transition-state theory on r2SCAN+rVV10 run on OH-terminated amorphous SiO2 (4.1 OH nm⁻²), reaction Ru(tmm)(CO)3 → Ru(tmm)(CO)2* + CO (Ru(tmm)(CO)3 = tricarbonyl(trimethylenemethane)ruthenium) at a full inhibitor layer of tris(dimethylamino)(methyl)silane (bound by SiMe(NMe2)3 + H* → SiC5H15N2* + C2H7N; 1.4 per nm²), 1.45 nm² cell, gas at 10 Pa (remark: not checked against measurements; one patch of a glass that a learned potential made; the slab has a lower form; with estimated vibrations) finished: log10(r_net / s⁻¹) per site at 150 °C, competing reactions neglected = -17.2, log10(r_net / s⁻¹) per site at 250 °C, competing reactions neglected = -14.2, log10(r_net / s⁻¹) per site at 350 °C, competing reactions neglected = -12.2
HISS run on interstitial O atom in the vicinity of the a-HfO2/a-SiO2 interface, 2.2 Å into the amorphous SiO2 from interface 2, bonded to 1 O + 1 Si at charge 0, bonded to 1 Hf + 1 Si at charge -2 (remark: one site in one model; includes a wider rearrangement of the stack; not converged with the cell's size; the same calculation in HSE06 missed its lab check) finished: thermodynamic charge-state transition energy (0/-2) measured from the valence band top of amorphous HfO2 = 1.93 eV
r2SCAN+rVV10//rev-vdW-DF2 run on cyclo[CCHCHCHCHCH] adsorbed on Si-terminated C49-TiSi2(021) (axes a < c < b) (remark: the same calculation in rev-vdW-DF2 missed its lab check) finished: ΔE_form (ref. CH4(g) and H2(g)) = 6.77 eV
scalar-relativistic r2SCAN run on an isolated pair of neutral Ti and Cr atoms, lowest electronic state found, the interaction energy over the bare nuclei's repulsion (remark: not checked against measurements; r2SCAN's free Ti atom has a configuration that isn't the lowest in CCSD(T)) finished: screening function at an interatomic distance of 0.8 Å = 0.0165, screening function at an interatomic distance of 0.9 Å = 0.0107, screening function at an interatomic distance of 1 Å = 0.00692, screening function at an interatomic distance of 1.1 Å = 0.00435, screening function at an interatomic distance of 1.2 Å = 0.00258, screening function at an interatomic distance of 1.3 Å = 0.00139
rev-vdW-DF2 run on solid Al(C7H11N2)(Me)2 (C7H11N2 has SMILES CN(C)Cc1ccc[n-]1), molecular crystal, space group P21/c, 4 formula units per primitive cell finished: average Al–N bond length = 1.973 Å, average Al–C bond length = 1.976 Å, minimum intermolecular C–H distance = 2.66 Å, shortest intermolecular C···C distance = 3.34 Å, shortest intermolecular H···H distance = 2.20 Å, minimum intermolecular Al–C distance = 3.95 Å
harmonic transition-state theory on r2SCAN+rVV10//rev-vdW-DF2 run on the reaction BBB* → B2* + B* on Ni/Si-terminated NiSi(111) (remark: the same calculation in rev-vdW-DF2 missed its lab check on barriers; the saddle has no imaginary mode on a rigid slab; the barrier may be too low, as DFT didn't follow the whole path) finished: lg(k_rev/s⁻¹) at 300 °C, site-normalised, unit coverages = 3.2
rev-vdW-DF2//r2SCAN+rVV10 run on OH-terminated amorphous TiO2 (4.1 OH nm⁻²), MoO2Cl2 adsorbed on a full inhibitor layer of acetic acid (bound by AcOH + OH* → C2H3O2* + H2O; 4.1 per nm²), less one molecule per cell,, 1.46 nm² cell (remark: not checked against measurements; one patch of a glass that a learned potential made) finished: non-dissociative adsorption energy (negative if bound) = -0.76 eV
optB88-vdW//rev-vdW-DF2 run on Mo(CH3C(CH2)(CH3)N)((CH3)3CN)Cl2 adsorbed on Mo(110) (remark: the same calculation in rev-vdW-DF2 missed its lab check) finished: energy of formation from Mo(s), CH4(g), NH3(g), HCl(g) and H2(g) = -0.45 eV
binary-encounter-Bethe (BEB) theory on Hartree-Fock orbitals with an ωB97M-V threshold run on gaseous B(SiH3)2, name: bis(silyl)boron (remark: not checked against measurements) finished: peak total electron-impact ionisation cross-section = 11.1 Å², peak position of the electron-impact ionization cross section = 59 eV
r²SCAN run on amorphous In-Zn-O with In:Zn = 2:1, O atom (bonded to 3 In and 1 Zn; 2.67 Å from the defect) at interstitial H (charge -1; as H on metal; nearest metals In at 1.8 Å, In at 2.1 Å, In at 2.7 Å, Zn at 3.1 Å and Zn at 3.4 Å) (remark: not checked against measurements; a learned potential made the glass; usually not the lowest form at this charge; without the cell's charged background, about 0.2 eV higher per unit of positive charge; with the core hole its sign may differ) finished: O 1s BE shift (initial state only) vs. mean O BE of the defect-free film = 0.51 eV, initial-state oxygen 1s core-electron binding energy minus that of the same atom without the defect = -0.28 eV
transition-state theory on ωB97M-V//PBE0-D3(BJ) run on gas-phase reaction GaH2Et → GaH + C2H6 (remark: not checked against measurements) finished: log10[k∞(200 °C)/s⁻¹] = -13.7, log10[k∞(300 °C)/s⁻¹] = -9.1, log10[k∞(400 °C)/s⁻¹] = -5.8
r2SCAN+rVV10 run on As dangling bond with three Ga back bonds close to the interface of HfO2 on (110) GaAs, 1.3 Å into the GaAs from interface 1, the upper (110) face of GaAs against HfO2, total charge 0, reaction: As• + H2 → As-H + H (remark: one path at one site in one model; the released atom ends up bonded, not free; an end point may not be fully relaxed; not checked against measurements) finished: backward barrier = 0.01 eV